Simulation summary

## Ti2SSe3 (Pm), +3% uniaxial strain along [100], other dimensions held
BEEF-vdW results
density of states within about 0.2 eV of the Fermi energy: 0.251 states/eV per atom
E<sub>strain</sub>: 0.340 meV atom⁻¹
uniaxial normal stress (compression negative): 0.338 GPa

## MgHf3As4 (Pm-3m)
HSE06 results
density of states within about 0.2 eV of the Fermi energy: 0.247 states/eV per atom
Voigt–Reuss–Hill shear modulus: 70.72 GPa
VRH Young's modulus: 176.9 GPa
elastic stiffness constant C<sub>11</sub>: 275.2 GPa
elastic stiffness constant C<sub>12</sub>: 39.91 GPa
elastic stiffness constant C<sub>44</sub>: 49.66 GPa

## calcium germanide (CaGe) (Cmcm), +3% biaxial strain in the (001) plane
r²SCAN-L results
density of states within about 0.2 eV of the Fermi energy: 0.413 states/eV per atom
E<sub>strain</sub>: 12.93 meV atom⁻¹
half-trace of the in-plane stress tensor (compression negative): 3.034 GPa

## scandium niobium carbide (ScNbC<sub>2</sub>) (R-3m), on the lattice of TiNbC2
r²SCAN-L results
density of states within about 0.2 eV of the Fermi energy: 0.142 states/eV per atom